[r2SCAN ΔSCF on r2SCAN+rVV10 geometries] MgO with a hydroxylated (111) face carrying bridging OH at an areal density of 13.1 nm⁻², surface O atom (bonded to 2 H and 3 Mg; donating an H bond to Cl, donating an H bond to O; 0.2 Å above the adsorbate-free surface's top heavy atom) beside intact adsorbed BCl3, coverage 1.09 per nm² (remark: its lab check passed, but had no case like this; a bond of the surface opens): O 1s binding energy (referenced to the vacuum level of the adsorbate-free surface, calibrated to one measured line) = 536.38 eV, O 1s core-level shift with respect to the substrate line = 4.15 eV, ΔBE_initial(O 1s) vs. substrate peak = 3.30 eV, final-state relaxation term in BE(O 1s) − BE(substrate O 1s) = 0.85 eV
[RPBE//rev-vdW-DF2] the reaction HCOOH* → HCO* + OH* on Ru(10-15) precovered with 2.4 Me-amd per nm², 1.69 nm² cell, Me-amd: N,N'-dimethylacetamidinate (remark: an adsorbed state may be short-lived): reverse reaction barrier with respect to separately adsorbed products = 0.66 eV
[HSE06-D3(BJ)//r2SCAN+rVV10 with a ωB97M-V cluster correction] F-terminated α-quartz SiO2(0001) (9.7 F/nm²), etch step (*O)2SiF2 + HF(g) + H2O(g) → (*O)SiF3 + *OH + H2O(g) (HF breaking the Si-O back bond, with H2O as the proton's relay), 1.44 nm² cell (remark: r2SCAN+rVV10 missed its lab check on barriers; a barrierless path may exist; the saddle may be that of another motion): barrier height ΔE‡ above the adsorbed pre-reaction complex = 0.88 eV, ETS (relative to separated reactants) = 0.15 eV, energy barrier for the back reaction from the adsorbed product complex = 0.66 eV
[r2SCAN] OsAl (space group Pm-3m, No. 221), vacancy-mediated tantalum diffusion, starting from Ta on Os's site and a vacancy of Os, whose lowest pair has Ta moved to Al's site (remark: this method missed its lab check; an upper bound): diffusion activation energy at constant vacancy concentration = 2.57 eV
[r2SCAN] amorphous InZnO_x (In/Zn = 1/1), O atom (bonded to 3 In and 1 Zn; 3.31 Å from the defect) at an O vacancy with one H 3.4 Å away (charge -1; as H on metal; the missing O was bonded to 3 In and 1 Zn; the metals nearest to the vacant site are Zn at 1.6 Å, In at 1.9 Å, In at 1.9 Å, In at 2.8 Å and In at 3.4 Å) (remark: not checked against measurements; a learned potential made the glass; it may ionize in a larger cell; metals trap two of the electrons, and in HSE06 such forms are almost never as stable as charge +1; without the cell's charged background, about 0.2 eV higher per unit of positive charge; with the core hole its sign may differ): initial-state ΔBE(O 1s) vs. the O mean in the defect-free film = 0.34 eV, initial-state O 1s core-level binding energy shift relative to the same atom in the defect-free structure = -0.01 eV
[PBEsol] Ti-alloyed polar Pca2₁ HfO2 with Ti on 12.5% of cation sites, (001) film at -2% biaxial strain, one quasi-random Hf28Ti4O64 cell, uniform polarization reversal with the polar and spacer layers swapping roles (remark: not checked against measurements): ΔEsw (switching barrier) = 86.0 meV per formula unit, ΔE(reversed − initial), same dopant site occupancy = 0.0 meV per formula unit, c-axis spontaneous polarization, half the polarization change on switching = 63.1 μC/cm2
[r2SCAN+rVV10] clean CoSi2(111) with the surface stacking sequence Si/Co/Si, surface Co atom (bonded to 6 Si, and to Cl and W of the adsorbate; 0.5 Å below the adsorbate-free surface's top heavy atom) beside reacted WOCl4 (split into Cl2OW (on Co and Si), Cl (on Si) and Cl (on Co and Si)), coverage 0.91 per nm² (remark: other products may be lower): shortest Co–Si bond = 2.31 Å, largest bond length d(Co–Si) = 2.44 Å, substrate–adsorbate bond distance d(Co–Cl) = 2.40 Å, substrate–adsorbate bond distance d(Co–W) = 2.59 Å
[r2SCAN] Ni2Al3 (01-12) (space group P-3m1, No. 164), D513 structure, 15.9 Å slab, relaxed in the 1×1 cell, cut between atomic planes 1.83 Å apart, with Ni and Al outermost on both sides, for the Ni atom 0.31 Å below the outermost atom (remark: the indices depend on the axes' setting, which may be turned 180° about c from the usual one): outward displacement from the ideal bulk position = -0.06 Å, in-plane shift Δr∥ from the bulk lattice site = 0.00 Å, Bader charge = -2.07 e, shortest Ni-Al interatomic distance = 2.354 Å
[HSE06-D3(BJ)//r2SCAN+rVV10] hydroxylated monoclinic HfO2(-111) surface bearing 2.3 terminal OH, 2.3 bridging OH and 2.3 H2O per nm², reaction O-H* + Hf(NEtMe)4 → O-Hf(NEtMe)3* + HNEtMe (first ligand exchange), 1.31 nm² cell: computed pre-reaction bandgap of the thin slab with surface states included = 5.84 eV, slab HOMO energy vs. vacuum before reaction = -7.30 eV, lowest unoccupied energy level of the starting slab with respect to vacuum = -1.46 eV, computed gap between the highest occupied and lowest unoccupied levels of the thin slab at the transition state (surface states included) = 3.98 eV
[HSE06 on r2SCAN geometries] amorphous InGaO_x (In/Ga = 1/1), Ga atom (bonded to 5 O; 2.69 Å from the defect) at interstitial H (charge +1; as a hydroxyl; nearest metals In at 2.5 Å, Ga at 2.7 Å, In at 2.7 Å, In at 2.8 Å and Ga at 2.9 Å) (remark: such values missed their lab check; a learned potential made the glass): gallium-71 quadrupolar coupling C_Q = 25.5 MHz
[rev-vdW-DF2//r2SCAN+rVV10] (10-10) surface of AlN with one NH2 group on each outermost aluminum atom and one hydrogen atom on each outermost nitrogen atom, reaction N-AlMeCl* + NH2 → N-AlCl(NH2)* + Me (ligand's substitution by a radical; following N-H* + AlMe2Cl → N-AlMeCl* + CH4; the grafted Al is bonded to one N and one NH2 of the surface), 0.93 nm² cell (remark: not checked against measurements): E_rxn (non-interacting reactants to non-interacting products) = -1.15 eV, pre-desorption reaction energy E_rxn (vs. separated reactants) = -1.35 eV, ΔE_des (gaseous product) = 0.20 eV
[ωB97X-D3(BJ)] the product complex of the gas-phase protolysis MgCp2 + HCOOH → Mg(HCOO)Cp + CpH, singlet: Mg–C separation for the bond that undergoes scission in the reaction = 2.79 Å, Mayer bond order of the reaction's scissile Mg–C bond = 0.23, H–O separation for the bond that undergoes scission in the reaction = 2.61 Å, Mayer bond order of the reaction's scissile H–O bond = 0.00, Mg–O distance (bond formed in the reaction) = 2.05 Å, Mayer bond index of the Mg-O bond that the reaction creates = 0.89
[r2SCAN+rVV10//rev-vdW-DF2] reaction Rh(hfac)(CO)2(g) + 9/2 H2(g) + 3/2 O2(g) → Rh(s) + CF3CHO(g) + CO2(g) + 3 CO(g) + CH4(g) + H2O(g) + 3 HF(g), hfac: hexafluoroacetylacetonate (remark: this method missed its lab check, putting depositions too far uphill): electronic contribution to the reaction energy = -6.16 eV, ΔG_rxn (200 °C, each gas at 1 bar) = -8.42 eV, ΔG_rxn (300 °C, each gas at 1 bar) = -8.98 eV, ΔG_rxn (400 °C, each gas at 1 bar) = -9.53 eV
[r2SCAN] monoclinic ZrO2, antimony atom occupying a zirconium lattice site, net spin 1 μB at charge 0 and 0 μB at charge -1 (remark: one charge is never the lowest (negative U); the host also self-traps holes; such energies were too low in their lab check): vertical emission energy for radiative hole capture at charge state -1 = 1.18 eV, vertical hole photoionization energy of the defect in charge state 0 = 3.24 eV
[rev-vdW-DF2//r2SCAN+rVV10] LiF(100) slab, ligand transfer F* + CF3COOH → CF3COO* + HF, which hands CF3COO to a top Li atom (originally bonded to 5 F), 1.18 nm² cell (remark: r2SCAN+rVV10 missed its lab check on barriers; a lower path may exist; no saddle was found; the barrier may be largely the molecule's release from another site; the ligand ends on another atom): barrier height measured from the adsorbed state = 0.95 eV
[HISS] Si dangling-bond defect of the Si_2O≡Si type near the interface of HfO2 on Si(001), 0.4 Å into the Si from interface 1, the upper (001) face of Si against HfO2, total charge 0, reaction: Si-H + H′2 → Si-H′ + HH′ (remark: one path at one site in one model; the products have a lower arrangement; the same calculation in HSE06 missed its lab check): reverse barrier = 2.09 eV, energy difference between final and initial states, E_f − Ei = 0.15 eV
[r2SCAN] amorphous InZnO_x (In/Zn = 1/2), O atom (bonded to 1 In and 3 Zn; to 2 In and 2 Zn without the defect; 2.58 Å from the defect) at an O vacancy (charge +2; the missing O was bonded to 2 In and 2 Zn; nearest metals Zn at 2.3 Å, Zn at 2.3 Å, In at 2.7 Å, In at 3.0 Å and Zn at 3.0 Å) (remark: not checked against measurements; a learned potential made the glass; without the cell's charged background, about 0.2 eV higher per unit of positive charge; with the core hole its sign may differ): initial-state ΔBE(O 1s) vs. the O mean in the defect-free film = 0.34 eV, initial-state O 1s core-level binding energy shift relative to the same atom in the defect-free structure = -0.25 eV
[PBEsol] Mo(110), with half a layer of O in threefold hollows (2×1), band of the up-and-down vibration of H bonded to three Mo (mixed with the in-plane vibration of H bonded to three Mo; one mode per cell) at the reacting site after the step NH3 → NH2* + H* (NH3 dissociates at a bond to H), 1.1 nm² cell (remark: such values missed their lab check in r2SCAN+rVV10; the product may have lower forms): harmonic wavenumber = 1321 cm-1
[LAK on r2SCAN geometries] amorphous In-Ga-Zn oxide (In:Ga:Zn = 1:3:2), O atom (bonded to 2 In, 1 Ga and 1 Zn; 3.42 Å from the defect) at interstitial H (charge -1; as a hydroxyl; nearest metals Ga at 2.3 Å, Zn at 2.4 Å, Zn at 2.7 Å, In at 2.8 Å and Ga at 2.8 Å) (remark: such values missed their lab check; a learned potential made the glass; metals trap two of the electrons, and in HSE06 such forms are almost never as stable as charge +1; includes a lasting rearrangement of the glass): ¹⁷O C_Q = 2.87 MHz
[rev-vdW-DF2] adsorbed-state dissociation Ru(CH3NC(CH3)NCH2)* → Ru* + CH3NC(CH3)NCH2* on RuAl(110) terminated by both Al and Ru (remark: this method missed its lab check; the saddle has no imaginary mode on a rigid slab): forward activation barrier from the adsorbed reactant = 0.80 eV
[PBEsol on rescaled r2SCAN geometries] Mo3Si (space group Pm-3n), interstitial Br, most stable site, Br next to 1 Si and 3 Mo, host Si displaced off the lattice sites, Br taken from Br2 gas (remark: not checked against measurements; the small cell strains the interstitial, raising its energy): solution energy E_sol excluding zero-point energy = 9.46 eV, solution energy including r2SCAN zero-point energy = 9.50 eV
[r2SCAN] zinc-blende GaAs, vacant gallium site paired with a sulfur atom occupying an arsenic lattice site, in its lowest form at each charge: relaxation volume at charge -1, Fermi level at the top of the valence band = -16.5 Å3, trace of the relaxation volume tensor for q = -1, EF at the CBM = -34.3 Å3, biaxial strain coefficient of the defect formation energy ((001) plane, tensile positive), lowest value over all orientations, charge state -1, Fermi energy at the valence-band edge = 60 meV/%, (dE_f/dε_∥)_max over orientations, (001) biaxial strain, tension positive, q = -1, EF = E_VBM = 98 meV/%, strain derivative of the defect formation energy for uniaxial stress along [110] (tensile strain positive), charge state -1, EF at the VBM, minimum over defect orientations = 18 meV/%, formation energy change per unit tensile strain under [110] uniaxial stress, highest value over orientations, q = -1, EF at the valence band maximum = 79 meV/%
[rev-vdW-DF2] atomic Rh adsorbed on Si-terminated MnP-type RhSi(011) (axes b < a < c) precovered with 15.2 Si per nm², 1.58 nm² cell (remark: this method missed its lab check on clean surfaces): formation energy referenced to solid Rh = -0.59 eV, adsorption energy difference from the bare surface (positive if weaker) = -1.29 eV
[rev-vdW-DF2] reaction Al(Me-amd)(CH3)* → Al(CH3)* + Me-amd* on Al/Cu-terminated η2-CuAl(001) (axes b < c < a), Me-amd: N,N'-dimethylacetamidinate (remark: this method missed its lab check; the saddle has no imaginary mode on a rigid slab): forward activation barrier from the adsorbed reactant = 1.02 eV